Computed values

| formula | space group | system | method | calculated bandgap [eV] |
|---|---|---|---|---|
| BaZn₃Si | R3m | on the lattice of BaAu3Si | BEEF-vdW | 0.00 |
| Ga₂Al₃PBi₄ | R3m | - | WC | 0.00 |